Formula  Case  Theory  Remark  Result
gaseous GaMe2(CH2SiMe3)⁺  doublet, cation of: dimethyl(trimethylsilylmethyl)gallium  ωB97X-D3(BJ)  -  shortest central atom–ligand distance d(Ga–C) 1.933 Å; max. central atom-ligand distance d(Ga-C) 2.232 Å; smallest ∠(C–Ga–C) 104 °; largest C–Ga–C bond angle 148 °
gaseous GaMe2(iBu)⁻  doublet, anion of: isobutyldimethylgallium  ωB97X-D3(BJ)  the ion is at best metastable  shortest central atom–ligand distance d(Ga–C) 2.039 Å; max. central atom-ligand distance d(Ga-C) 2.048 Å; smallest ∠(C–Ga–C) 110 °; largest C–Ga–C bond angle 112 °
gaseous GaCpMe⁻  singlet, rearranged, anion of: (cyclopentadienyl)(methyl)gallium  ωB97X-D3(BJ)  -  shortest Ga–C distance 2.112 Å
gaseous GaMe2Et⁺  doublet, cation of: ethyldimethylgallium  ωB97X-D3(BJ)  -  shortest central atom–ligand distance d(Ga–C) 1.924 Å; max. central atom-ligand distance d(Ga-C) 2.321 Å; smallest ∠(C–Ga–C) 102 °; largest C–Ga–C bond angle 156 °
gaseous GaMe2(nBu)  -  PBE0-D3(BJ)  -  min. d(Ga-C) (central atom–ligand) 1.967 Å; longest center-to-ligand Ga-C distance 1.974 Å; IAO net atomic charge on the central gallium atom 0.89 e; q_Bader(Ga), central atom 1.31 e
gaseous Ga(EtCp)  name: (ethylcyclopentadienyl)gallium  ωB97X-D3(BJ)  -  shortest central atom–ligand distance d(Ga–C) 2.393 Å; max. central atom-ligand distance d(Ga-C) 2.402 Å
gaseous Ga(allyl)Cl2  -  PBE0-D3(BJ)  -  min. d(Ga-C) (central atom–ligand) 1.953 Å; longest center-to-ligand Ga-C distance 3.715 Å; interatomic distance between the central gallium atom and the chlorine atom of the ligand 2.131 Å; IAO net atomic charge on the central gallium atom 0.86 e; q_Bader(Ga), central atom 1.48 e
gaseous GaMe(CF3)  name: methyl(trifluoromethyl)gallium  ωB97X-D3(BJ)  -  shortest central atom–ligand distance d(Ga–C) 1.982 Å; max. central atom-ligand distance d(Ga-C) 2.069 Å; ∠C–Ga–C 113 °
gaseous Ga(allyl)Me2  name: (allyl)dimethylgallium  ωB97X-D3(BJ)  -  shortest central atom–ligand distance d(Ga–C) 1.968 Å; max. central atom-ligand distance d(Ga-C) 3.084 Å; ∠C–Ga–C 123 °; smallest C-Ga-allyl angle 109 degrees; largest C-Ga-allyl angle 115 degrees
gaseous GaMe2(OtBu)  -  PBE0-D3(BJ)  -  min. d(Ga-C) (central atom–ligand) 1.946 Å; longest center-to-ligand Ga-C distance 1.956 Å; interatomic distance between the central gallium atom and the oxygen atom of the ligand 1.790 Å; IAO net atomic charge on the central gallium atom 1.01 e; q_Bader(Ga), central atom 1.47 e
gaseous Ga(MeCp)Me2  name: dimethyl(methylcyclopentadienyl)gallium  ωB97X-D3(BJ)  -  shortest central atom–ligand distance d(Ga–C) 1.956 Å; max. central atom-ligand distance d(Ga-C) 3.140 Å; ∠C–Ga–C 125 °; smallest C-Ga-MeCp angle 97 degrees; largest C-Ga-MeCp angle 138 degrees
gaseous GaMe3(NH3)⁺  doublet, cation of: amminetrimethylgallium  ωB97X-D3(BJ)  -  shortest central atom–ligand distance d(Ga–C) 1.942 Å; max. central atom-ligand distance d(Ga-C) 2.403 Å; internuclear separation R(Ga–N) 2.109 Å; smallest ∠(C–Ga–C) 98 °; largest C–Ga–C bond angle 143 °; smallest angle between Ga–C and Ga–N bonds at the same Ga atom 97 °
gaseous GaMe2(PH3)⁻  singlet, anion of: dimethyl(phosphine)gallium  ωB97X-D3(BJ)  -  shortest central atom–ligand distance d(Ga–C) 2.089 Å; max. central atom-ligand distance d(Ga-C) 2.099 Å; internuclear separation R(Ga–P) 3.074 Å; ∠C–Ga–C 96 °; smallest angle between Ga–C and Ga–P bonds at the same Ga atom 89 °; largest C–Ga–P bond angle 112 °
gaseous GaMe2(OCH2CF3)⁻  doublet, anion of: dimethyl(2,2,2-trifluoroethoxo)gallium  ωB97X-D3(BJ)  -  shortest central atom–ligand distance d(Ga–C) 2.016 Å; max. central atom-ligand distance d(Ga-C) 2.032 Å; internuclear separation R(Ga–O) 1.920 Å; ∠C–Ga–C 114 °; smallest angle between Ga–C and Ga–O bonds at the same Ga atom 103 °; largest C–Ga–O bond angle 106 °
gaseous GaMe2(OiPr)⁻  doublet, anion of: isopropoxodimethylgallium  ωB97X-D3(BJ)  -  shortest central atom–ligand distance d(Ga–C) 2.021 Å; max. central atom-ligand distance d(Ga-C) 2.035 Å; internuclear separation R(Ga–O) 1.897 Å; ∠C–Ga–C 114 °; smallest angle between Ga–C and Ga–O bonds at the same Ga atom 105 °; largest C–Ga–O bond angle 108 °
gaseous Ga(allyl)Me  name: (allyl)(methyl)gallium  ωB97X-D3(BJ)  -  shortest central atom–ligand distance d(Ga–C) 1.994 Å; max. central atom-ligand distance d(Ga-C) 3.394 Å; C-Ga-allyl angle 104 degrees
gaseous GaMe3(CO)⁻  doublet, anion of: carbonyltrimethylgallium  ωB97X-D3(BJ)  -  shortest central atom–ligand distance d(Ga–C) 2.025 Å; max. central atom-ligand distance d(Ga-C) 2.125 Å; smallest ∠(C–Ga–C) 105 °; largest C–Ga–C bond angle 113 °
gaseous Ga(allyl)  name: (allyl)gallium  ωB97X-D3(BJ)  -  shortest central atom–ligand distance d(Ga–C) 2.195 Å; max. central atom-ligand distance d(Ga-C) 2.515 Å
gaseous GaMe2(OEt)⁻  doublet, anion of: ethoxodimethylgallium  ωB97X-D3(BJ)  the ion is at best metastable  shortest central atom–ligand distance d(Ga–C) 2.022 Å; max. central atom-ligand distance d(Ga-C) 2.034 Å; internuclear separation R(Ga–O) 1.897 Å; ∠C–Ga–C 114 °; smallest angle between Ga–C and Ga–O bonds at the same Ga atom 104 °; largest C–Ga–O bond angle 107 °
gaseous GaMe2(nPr)⁻  doublet, anion of: dimethyl(propyl)gallium  ωB97X-D3(BJ)  the ion is at best metastable  shortest central atom–ligand distance d(Ga–C) 2.036 Å; max. central atom-ligand distance d(Ga-C) 2.041 Å; smallest ∠(C–Ga–C) 109 °; largest C–Ga–C bond angle 110 °
gaseous GaMe2(CH2Ph)  name: (benzyl)dimethylgallium  ωB97X-D3(BJ)  -  shortest central atom–ligand distance d(Ga–C) 1.968 Å; max. central atom-ligand distance d(Ga-C) 1.989 Å; smallest ∠(C–Ga–C) 118 °; largest C–Ga–C bond angle 123 °